1. KC8Br in Cmmm: r2SCAN+rVV10 E_f -0.35 eV/atom
2. trigonal BiTeBr in P3m1, #156: PBE net magnetization 0.00 μ_B/atom
3. monoclinic SnThNa2S4 in P2/m, #10: r2SCAN E_f -1.51 eV/atom
4. cubic BiNiTm in F-43m, #216: r2SCAN calculated density 11.22 g/cm³, formation energy with respect to competing phases -65 meV per atom
5. tetragonal MnRb4F6 in I4/mmm, #139: r2SCAN+U E_f -2.95 eV/atom
6. SiHBr3·H2O in P1: rev-vdW-DF2 E_f -0.71 eV/atom
7. tetragonal V2SbO6 in P42/mnm, #136: r2SCAN E_f -2.26 eV/atom
8. monoclinic ZnPd3Y2Si2 in P21, #4: r2SCAN E_f -0.86 eV/atom